Crystal	Symmetry	Case	Theory	Remark	Result
aqueous reaction CH3C(O)OOH + H14OSi9 (SMILES O[Si]12[SiH2][SiH]3[SiH2][SiH]([SiH2][SiH]1[SiH2]3)[SiH2]2) → CH3COOH + H14O2Si9 (SMILES O[Si]12O[SiH]3[SiH2][SiH]([SiH2][SiH]([SiH2]3)[SiH2]1)[SiH2]2)	-	un-ionized molecules at 1 M in pure water, without explicit solvation	r2SCAN-D4/SMD//B3LYP-D4	checked against only a few measurements	change in Gibbs energy on reaction at 25 °C -490.1 kJ/mol
single gas-phase pair of neutral Be and Kr atoms	-	lowest state found, head-on (180° c.m. scattering), c.m. energies	scalar-relativistic ωB97M-V	not checked against measurements	minimum internuclear distance at a collision energy of 1 eV 2.243 angstrom; minimum internuclear distance at a collision energy of 3 eV 1.763 angstrom; minimum internuclear distance at a collision energy of 10 eV 1.375 angstrom; minimum internuclear distance at a collision energy of 30 eV 1.085 angstrom; minimum internuclear distance at a collision energy of 100 eV 0.773 angstrom; minimum internuclear distance at a collision energy of 300 eV 0.532 angstrom
Mo	Im-3m	interstitial C	r2SCAN + defect scattering theory	-	residual resistivity per atomic percent in the dilute limit 5.50 μΩ cm per at.%
perovskite SrZrO3 with 2 Sr replaced by Ca in a supercell of 8 formula units	-	single SQS cell clamped at its stress-free shape and volume, P21/m space group, pseudocubic setting with a ≤ b ≤ c, one domain, T = 0 K	DFT (PBEsol)	not checked against measurements	large-signal permittivity along a over ±1 MV/cm 42.7; P_a(1 MV/cm) − P_a(0) 3.70 μC/cm²; ESD at 1 MV/cm along a 1.84 J/cm³
TiN	Fm-3m	I trapped at a vacancy of N	PBEsol on rescaled r2SCAN geometries	not checked against measurements; the small cell strains the interstitial, raising its energy; the small cell strains the trapped impurity, raising its energy	log10 of the vacancy concentration per host atom required to trap 50% of the I at 100 °C -83.6; log10 of the vacancy concentration per host atom required to trap 50% of the I at 400 °C -45.9; log10 of the vacancy concentration per host atom required to trap 50% of the I at 800 °C -28.5
breaking of the Ge-H bond by aqueous OH⁻ in germanium modeled as the cluster Ge(GeH3)3-H	-	3 additional explicit water molecules, 1 M etchant, direct pathway without adduct formation	r2SCAN-D4/SMD//B3LYP-D4	this method missed its lab check; rough, as its top isn't a saddle; ωB97M-V's barriers for Ge and SiGe are far above those from measured etch rates	overall free-energy barrier ΔG‡ (25 °C, largest climb from the reactants or any earlier minimum) 126.8 kJ/mol; log10 k (Eyring, per bond, k in s⁻¹, 25 °C, 1 M etchant) -9.4
gaseous cyclohexene	-	-	ωB97M-V//ωB97X-D3(BJ)	-	energy change of the cation on relaxation from the neutral geometry -0.27 eV
electron-induced heterolysis IrH(PF3)3 → IrH(PF3)2⁺ + PF3⁻ in the gas phase	-	-	ωB97M-V//ωB97X-D3(BJ)	not checked against measurements	thermochemical threshold at 0 K 10.37 eV
amorphous In-Ga-Zn oxide (In:Ga:Zn = 1:2:1)	-	Zn atom (bonded to 4 O at 1.94 to 1.98 Å), defect-free, quenched sample 4	HSE06 on r2SCAN geometries	such values missed their lab check; a learned potential made the glass	zinc-67 quadrupolar coupling C_Q 10.8 MHz
OH- and NH-terminated β-Si3N4(0001) (6.0 OH/nm², 6.0 NH/nm²)	-	reaction O-[C3H9Si]* + MoCl5 → O-MoCl4* + [C3H9Si]Cl at a full inhibitor layer of (dimethylamino)trimethylsilane (bound by SiMe3(NMe2) + H* → SiC3H9* + C2H7N; 2.0 per nm²), less one molecule per cell,, 1.50 nm² periodic slab model	HSE06-D3(BJ)//r2SCAN+rVV10	not checked against measurements; the slab has a lower form	adsorbed-product state energy with respect to the isolated reactants -0.51 eV; ΔE_rxn (separated reactants → separated products) 0.03 eV
Sc_Al + Sc_Al defect pair at the 180° domain wall parallel to (11-20) in hexagonal wurtzite AlN	-	one defect pair per 107 Å² of armchair inversion boundary, overall charge 0, nonpolar parent-cell positions (0.333, 0.667, 0) and (-0.667, -0.333, 0)	PBEsol on r2SCAN+rVV10 geometries	not checked against measurements	binding energy between defect and domain wall, E_b > 0 for attraction 0.052 eV; magnitude of ΔE between the domains on either side of the wall 0.000 eV
the gas-phase reaction MoF6 + Si(NH2)(OSiH3)3 → Mo(NHSi(OSiH3)3)F5 + HF	-	second reactant: a molecular model of an amino group on oxide; surface modeled: silicon oxynitride	PW6B95-D3(BJ)//ωB97X-D3(BJ)	not checked against measurements	heat of reaction ΔH at 298 K 7.8 kJ/mol
gas-phase reaction TaF4(NEtMe) → TaF4 + NEtMe	-	-	a collision-limit estimate on PBE0-D3(BJ)	not checked against measurements	log10 of an upper bound on the high-pressure rate constant in s⁻¹ at 200 °C -18.4; log10 of an upper bound on the high-pressure rate constant in s⁻¹ at 300 °C -11.8; log10 of an upper bound on the high-pressure rate constant in s⁻¹ at 400 °C -7.1
the Σ13 (001) twist grain boundary in fcc Al	-	-	PBEsol + Landauer transport	the same calculation in r2SCAN missed its lab check	specific resistance (resistance × area) 0.186 fΩ m²; mean probability of electron backscattering at the interface 22.3 %; G/A (Landauer) 1.197 ×10¹⁵ S/m²
SiI3 on Si-terminated tetragonal MoSi2(112) with 7.3 preadsorbed Si atoms/nm²	-	periodic surface cell of 1.24 square nanometres	r2SCAN+rVV10//rev-vdW-DF2	the same calculation in rev-vdW-DF2 missed its lab check on clean surfaces; the surface itself rearranges; the layer rearranges into a lower form than its reference; the search may have missed a lower arrangement of the layer	E_form (ref. HI(g), SiH4(g), H2(g)) -3.56 eV; change in E_ads with respect to the pristine surface (positive = less strongly bound) 0.15 eV
quartz (O2Si)	P3221	B-Ga pair (BSi–GaSi), q = -1, S = 1/2, approximately C1 symmetry	r2SCAN on HSE06 geometries	-	total spin population on the B atoms -0.02 electrons; total spin population on the Ga atoms -0.01 electrons; total spin population on the O atoms 1.02 electrons; total spin population on the Si atoms 0.00 electrons